{"compound": "Ag on W's site in free-standing monolayer 2H-WSe2", "method": "r2SCAN+rVV10", "remark": "such values missed their lab check", "transition level above valence band (+1/0) [eV]": 0.17, "transition level below conduction band (+1/0) [eV]": 1.53, "transition level relative to the vacuum level (+1/0) [eV]": -5.18, "transition level above valence band (0/-1) [eV]": 1.02, "transition level below conduction band (0/-1) [eV]": 0.68, "transition level relative to the vacuum level (0/-1) [eV]": -4.32}
{"compound": "rock-salt TaC", "system": "r2SCAN structure", "method": "HSE06 + Boltzmann transport with a constant mean free path", "remark": "not checked against measurements", "transverse orbital magnetoresistance Δρ/ρ (averaged over three axes, with field times mean free path at 100 T nm) [%]": 0.23, "transverse orbital magnetoresistance Δρ/ρ (averaged over three axes, with field times mean free path at 1000 T nm) [%]": 10, "longitudinal orbital magnetoresistance Δρ/ρ (averaged over three axes, with field times mean free path at 100 T nm) [%]": 0.098, "longitudinal orbital magnetoresistance Δρ/ρ (averaged over three axes, with field times mean free path at 1000 T nm) [%]": 2.9}